ωB97X-D3(BJ) predicts that the transition state of the gas-phase reaction Si(CH3)3(N(CH3)2) + Si(NH2)4 → Si(CH3)3(NH2) + Si(NH2)3(N(CH3)2) (singlet path, step 1 of 2; second reactant: a molecular model of an amino group; surface modeled: silicon nitride) has a Si-N distance (shorter bond that the reaction breaks) of 1.80 Å, a Si-N Mayer bond order (shorter bond that the reaction breaks) of 1.02, a Si-N distance (longer bond that the reaction breaks) of 1.81 Å, a Si-N Mayer bond order (longer bond that the reaction breaks) of 0.84, a Si-N distance (shorter bond that the reaction forms) of 2.41 Å and a Si-N Mayer bond order (shorter bond that the reaction forms) of 0.28. B3LYP-D4/C-PCM predicts that the fourth transition state in the aqueous cleavage of the Si-N bond of Si(NH2)3-NHSiH3 (a cluster model of silicon nitride) by water (helped by H2SO4) (3 further explicit waters, etchant at 1 mol/L, its parts already together, associative path; at this point: Si-O forms) has a Si-N distance (bond to the leaving group) of 1.709 Å, a magnitude of the imaginary frequency of 83 cm-1, a Si-O distance (forming bond) of 2.892 Å and an angle between the forming bond and the bond to the leaving group of 169 degrees. B3LYP-D4/C-PCM gives the fifth transition state in the aqueous cleavage of the Si-N bond of Si(NH2)2-NH in the ring Si(NH2)2NH(SiH2NH) (a cluster model of silicon nitride) by acid hydrolysis with H3O⁺ (3 further explicit waters, etchant at 1 mol/L, associative path; at this point: Si-N breaks) a Si-N distance (bond to the leaving group) of 2.406 Å and a magnitude of the imaginary frequency of 119 cm-1. B3LYP-D4/C-PCM predicts that the second reaction intermediate of Si–N bond cleavage by H2O, assisted by H3PO4, in the Si(NHSiH3)(NH2)2-NH2 cluster model of silicon nitride in water (3 further explicit waters, etchant at 1 mol/L, associative path; at this point: adduct) has a Si-N distance (bond to the leaving group) of 1.960 Å, a Si-O distance (new bond) of 1.672 Å and an angle between the new bond and the bond to the leaving group of 92 degrees. ωB97X-D3(BJ) predicts that the product complex of the gas-phase reaction Si(CH3)2(N(CH3)2)2 + Si(OH)2(OSiH3)2 → Si(CH3)2(N(CH3)2)(OSi(OH)(OSiH3)2) + HN(CH3)2 (singlet; second reactant: a molecular model of a geminal silanol; surface modeled: silica) has a Si-N distance (bond that the reaction breaks) of 4.96 Å, a Si-N Mayer bond order (bond that the reaction breaks) of 0.00, a H-O distance (bond that the reaction breaks) of 4.64 Å, a H-O Mayer bond order (bond that the reaction breaks) of 0.00, a Si-O distance (bond that the reaction forms) of 1.65 Å and a Si-O Mayer bond order (bond that the reaction forms) of 1.07. B3LYP-D4/C-PCM gives the first saddle point along the path for aqueous-phase Si–N cleavage by H2PO4⁻ in a Si(OH)3–N(SiH3)2 cluster representing silicon nitride (3 further explicit waters, etchant at 1 mol/L, associative path; at this point: Si-O forms) a Si-N distance (bond to the leaving group) of 1.739 Å, a magnitude of the imaginary frequency of 78 cm-1, a Si-O distance (forming bond) of 2.209 Å and an angle between the forming bond and the bond to the leaving group of 82 degrees. B3LYP-D4/C-PCM gives TS1 for Si–N bond cleavage in Si(OH)3-N(CH3)2 (SiCN cluster model) by aqueous HF2⁻ (3 further explicit waters, etchant at 1 mol/L, associative path; at this point: Si-F forms) a Si-N distance (bond to the leaving group) of 1.890 Å, a magnitude of the imaginary frequency of 159 cm-1, a Si-F distance (forming bond) of 2.409 Å and an angle between the forming bond and the bond to the leaving group of 170 degrees. ωB97X-D3(BJ) predicts that the gas-phase silylation Ru(Me-amd)2(CO)2 + Si2H6 → Ru(Me-amd)(SiH3)(CO)2 + SiH3N(C(CH3)(NCH3))(CH3) (Me-amd: N,N'-dimethylacetamidinate) has a Si-N distance (new bond in the second product) of 1.76 Å, a Si-N Mayer bond order (new bond in the second product) of 1.14 and a Hirshfeld charge on the Si in the second product of 0.32 e.